Crystal  Symmetry  Case  Method  Result
OsO2Cl2  -  neutral Os-on-Cl antisite in a sheet, 20-atom cell  DFT-HSE06  density of states within about 0.4 eV of the Fermi level 0.360 states/eV per atom
Nb5Te4 (niobium telluride)  #87  (110) surface, slab thickness = 14.5 Å  DFT-r2SCAN  density of states within about 0.2 eV of the Fermi level 0.510 states/eV per atom
Ca-Ag-Al compound Ca5Ag2Al  #69  substitutional Ge on the Al site, site fraction 1/4  DFT-r2SCAN  lattice constant a 11.26 Å; lattice constant b 11.29 Å; lattice constant c 14.87 Å; mean distance from the doped site to its 10 nearest neighbours 3.375 Å; change in volume per atom -1.008 %
Y-Pt-Zn compound Y2PtZn3  #25  -  DFT-HSE06  density of states within about 0.4 eV of the Fermi level 0.517 states/eV per atom
VB (vanadium boride)  #62  (001) surface, slab thickness = 4.3 Å  DFT-PBEsol  surface energy 4.37 J/m²
Ta-Mo compound Ta4Mo3  #139  neutral vacancy on the Mo sublattice (site 2 of 2), 35-atom cell, Mo-rich growth conditions  PET-MAD-S 1.6 (machine-learned potential)  defect formation energy 2.96 eV
Ba3NiO4  R-3c  Se substituting for Ni, 1 in 4  DFT-r2SCAN  substitution energy 1.14 eV
Lu2ScAlO6  C2/m  Y substituting for Sc, 1 in 4  DFT-HSE06  computed widest gap near the Fermi level 5.373 eV; computed gap between filled and empty levels 5.373 eV
GaAl3Sb4 (gallium aluminum antimonide)  #6  substitutional In on the Ga site, site fraction 1/4  DFT-r2SCAN  substitution energy 0.00 eV
Hf3Ti3C2N4  #156  substitutional W on the Hf site (site 3 of 3), site fraction 1/12  DFT-r2SCAN  lattice constant a 3.128 Å; lattice constant c 15.26 Å; mean distance from the doped site to its 6 nearest neighbours 2.210 Å; change in volume per atom -0.665 %
MgLaPd2Ge2 (magnesium lanthanum palladium germanide)  -  film, in (10-10) orientation,, ca. 8 Å thick, in the ordered crystal's own setting  DFT (LDA)  density of states within about 0.2 eV of the Fermi level 0.616 states/eV per atom
TaNb2C2 (tantalum niobium carbide)  #166  -  PET-OMat-S (machine-learned potential)  volume 13.1 Å³ per atom